DFT results

Task: estimate the PBEsol result for an orthorhombic Au3HgNb2V10(2 0 1) slab (Pmmm).
Answer: workfunction 3.94 eV

Q: What does r²SCAN give for cubic Ga2MnRu (Fm-3m)?
A: The calculated density is 8.90 g/cm3, the cohesion energy is 4.08 eV atom⁻¹ and the DOS(E_F) is 0.463 per eV per atom.

Task: estimate the r²SCAN result for orthorhombic As3Ba3Rh (Cmce).
Answer: atomic volume 31.8 A^3/atom

Q: What does r²SCAN give for tetragonal FeGa2Mn (I-4m2)?
A: The calculated density is 7.74 g/cm3, the energy relative to competing phases is 58 meV atom⁻¹, the cohesion energy is 3.52 eV atom⁻¹ and the DOS(E_F) is 0.51 per eV per atom.

Q: What does r²SCAN+rVV10 give for a rhombohedral Fe9Ge4Mn4Nb4Os3(0001) slab (R3)?
A: The specific surface energy is 2.47 J m⁻².

Task: estimate the r²SCAN+U result for monoclinic IrNi2O5 (C2/m).
Answer: atomic volume 11.2 A^3/atom

Task: estimate the r²SCAN result for CuGaAlPN4 (I-4).
Answer: K_0 218 GPa

Q: What does r²SCAN give for an orthorhombic F6InMoV(2 3 1) slab (Ima2)?
A: The specific surface energy is 0.54 J m⁻².

Q: What does r²SCAN+rVV10 give for monoclinic Ag2CdGeSe2Te2 (C2)?
A: The computed E_gap is 0.31 eV.

Task: estimate the r²SCAN result for monoclinic Ba2CoGe4Ni4 (C2/m) (remark: the magnetic order is undecided).
Answer: largest site-resolved magnetic moment 1.69 Bohr magnetons, saturation magnetization 0.09 T, magnitude of the spin polarization at the Fermi level 9 % and energy of the lowest non-ferromagnetic order relative to the ferromagnetic state -2 meV per magnetic atom

Q: What does r²SCAN+rVV10 give for a triclinic CdNa4O3(2 1 1) slab (P-1)?
A: The specific surface energy is 0.57 J m⁻².

Q: What does r²SCAN+DMFT at 600 K with a fixed double counting give for AlB2-type MnB2 (P6/mmm) (double counting: fixed, bands: r2scan, kelvin: 600)?
A: The magnetic-ion contribution to the states at the poorer edge of the DMFT gap (0 if there is no gap or a wide band sets it) is 0.00 %.